Simulation summary

InAg2Ca (Fm-3m, no. 225) by r2SCAN+SOC -> average volume per atom 21.4 Å³/atom
Ga2In2N3As (P3m1, no. 156) by DFT (PBEsol) -> elastic stiffness c33 216.5 GPa, elastic stiffness c44 36.03 GPa, ν_H 0.324, speed of sound (longitudinal, polycrystalline) 5.289 km/s, shear sound speed (polycrystalline) 2.701 km/s, Debye temperature Θ_D from the average sound velocity 357.7 K
purple gold (Al2Au) by r2SCAN meta-GGA -> unit-cell parameter a 6.012 Å, volumetric mass density 7.669 g/cm³, avg. NN distance r_NN 2.603 Å, average nearest-neighbor distance around Au (CN = 8) 2.603 Å; vs measured: a = 5.99 Å (C1 (fluorite or antifluorite type)), density = 7.71 g/cm³ (fcc, X-ray density from lattice constant)
Ca2AsPS6 (R3, no. 146) by DFT-LDA -> formation energy -1.03 eV atom⁻¹
Hg3SSe2 (I-4m2, no. 119) by r2SCAN0 (remark: doubtful: the run may have ended in a false, metastable or unconverged electronic or spin state) -> computed E_g (direct) 0.243 eV
In2Cd3ZnP2N8 (P1, no. 1) by r2SCAN meta-GGA -> formation energy -0.26 eV atom⁻¹
SrNa2SbF (P4/mmm, no. 123) by PET-MAD-S 1.6 (machine-learned potential) -> elastic stiffness c44 27.02 GPa, ν_H 0.166, speed of sound (longitudinal, polycrystalline) 4.654 km/s, shear sound speed (polycrystalline) 2.946 km/s, Debye temperature Θ_D from the average sound velocity 339.4 K
Ir2FeMo (I-4m2, no. 119) by RPA@PBEsol (remark: doubtful: it includes the strain energy of another functional's geometry) -> formation energy -0.13 eV atom⁻¹
CoTaSi (F-43m, no. 216) by SevenNet-0 (machine-learned potential) -> average volume per atom 14.9 Å³/atom
Hf3C2O (P-3m1, no. 164) by SevenNet-0 (machine-learned potential) -> G_Hill 104.1 GPa, polycrystalline Young's modulus (Hill) 271.7 GPa, elastic stiffness c11 391.8 GPa, elastic stiffness c12 178.3 GPa, elastic stiffness c13 151.5 GPa, elastic stiffness c33 346.4 GPa
YHOSe (P21/m), -4.5% biaxial strain in the (001) plane by MACE-MPA-0+D3(BJ) (machine-learned potential) -> average volume per atom 15.8 Å³/atom
Ga3Al3P4Sb2 (Pmm2) by rSCAN (remark: doubtful: it includes the strain energy of another functional's geometry) -> formation energy -0.46 eV atom⁻¹
ZnCAs2 (R-3m, no. 166) by PBEsol+D3(BJ) -> formation energy 0.93 eV atom⁻¹
Pd2GaMg (Fm-3m, no. 225) by DFT (PBEsol) -> average volume per atom 14.7 Å³/atom
Al3ZnMg3Ge2 (P-62m, no. 189) by r2SCAN meta-GGA -> mean density of states in a window of roughly ±0.2 eV centred on E_F 0.238 states/eV per atom
4H-Ag by HSE06 hybrid DFT -> softest optical mode frequency at q = 0 (negative if unstable) 44.31 cm-1